Simulation summary

Q: What does r2SCAN+rVV10 with HSE06 band edges give for As on S's site in BaS3 (space group P-421m) (site 2c at 0 0.5 0.21)?
A: The (0/+1) CTL above the VBM is 0.42 eV, the donor ionization energy (0/+1) is 2.05 eV, the acceptor ionization energy (-1/0) is 1.28 eV and the (-1/0) CTL below the CBM is 1.19 eV.

Task: estimate the r2SCAN with HSE06 band edges result for a lead substitutional on bismuth (Pb_Bi) in TaBiBa2O6 (space group C2/m) (remark: The perfect crystal gains by a distortion that a defect or a carrier set off in another calculation, so it is probably unstable at 0 K, and these numbers are for the undistorted form).
Answer: (-1/+1) CTL above the VBM 1.09 eV and (-1/+1) CTL below the CBM 2.45 eV

Q: What does r2SCAN+rVV10 with HSE06 band edges give for cadmium on the selenium site (Cd_Se) in CdMgSe2 (space group R3m) (Wyckoff position 3a (0, 0, 0.88))?
A: The PL FWHM (300 K, hole capture, initial charge +1) is 0.44 eV.

Task: estimate the r²SCAN result for Au3AgSc (20-1) (space group Cm) (top layer Au, then Au and Sc).
Answer: electron work function 4.7 eV

Q: What does r²SCAN give for the (1-11) surface of V9O17 (space group P-1) (ending in O over 2 O and 2 V and, on the other side, ending in O over 2 O and V)?
A: The γ_avg is 1.14 J/m2 and the mean direction-averaged surface stress (tensile positive) is 0.5 N/m.

Q: What does HSE06 give for Ru on Nb's site in ferroelectric LiNbO3 (space group R3c) (remark: further charges may be stable)?
A: The 0–0 transition energy for hole capture starting from charge state -1 is 2.89 eV, the relaxation energy for hole capture in charge state -1 is 0.87 eV, the mean phonon energy Eph for capture of a hole by the -1 charge state is 84 meV, the Huang–Rhys factor S (lower bound, hole capture, q = -1) is 10.2, the classical activation energy for non-radiative capture of a hole by the defect with charge -1 is 1.18 eV and the luminescence peak if a centre of charge -1 captures a hole radiatively is 2.02 eV.

Q: What does r2SCAN with HSE06 band edges give for a chlorine substitutional on oxygen (Cl_O) in CdMgO2 (space group R-3m) (at the defect's most favorable μ limit)?
A: The defect formation energy E^f for a mid-gap Fermi level is 1.33 eV.

Task: estimate the r2SCAN+rVV10 with HSE06 band edges result for a carbon substitutional on oxygen (C_O) in tetragonal bismuth(III) oxychloride (space group P4/nmm) (remark: further charges may be stable).
Answer: 0–0 transition energy for hole capture starting from charge state +2 1.92 eV, relaxation energy for hole capture in charge state +2 0.62 eV, mean phonon energy Eph for capture of a hole by the +2 charge state 72 meV, classical activation energy for non-radiative capture of a hole by the defect with charge +2 0.68 eV, luminescence peak if a centre of charge +2 captures a hole radiatively 1.30 eV and PL FWHM (300 K, hole capture, initial charge +2) 0.53 eV